Simulation summary

MACE-MPA-0 (machine-learned potential) gives Zn3Rh3Ir3V2Ta (Imm2) an isotropic aggregate V_S of 2.557 km/s and a θ_D from elastic constants of 352.7 K. RPA@r²SCAN gives SnPtO (P3m1) (remark: doubtful: it includes the strain energy of another functional's geometry) a ΔE_f of -0.54 eV atom⁻¹. SevenNet-0 (machine-learned potential) predicts that TaMoC2 (R3m) has a bulk modulus K of 320 GPa. HSE06 predicts that Al2In2NP3 (C2) has a D_calc of 4.102 g/cm^3, an average distance from each atom to its closest neighbor of 2.164 Å, a unit-cell parameter a of 11.87 Å, a cell length b of 5.444 Å, a unit-cell parameter c of 5.439 Å and a lattice parameter β (conventional cell) of 115.9 °.